Calculated properties

1. hydroxylated monoclinic HfO2(-111), with 2.3 terminal OH and 2.3 bridging OH per nm², Hf atom (in ClHHfO; bonded to O and Cl, and to 2 O of the surface) of the adsorbed product of the step (O)2HfCl2* + H2O → (O)2HfCl(OH)* + HCl (earlier: HfCl4 binds at O-H and loses Cl as HCl, then the grafted group loses Cl as HCl to another O-H), coverage 0.76 per nm²: HSE06 ΔSCF on r2SCAN+rVV10 geometries (remark: not checked against measurements; the product may have lower forms; less sure for a transition metal in a compound) core-level Hf 4f7/2 binding-energy shift (relative to Hf bonded to 4 Cl in gaseous HfCl4) -2.49 eV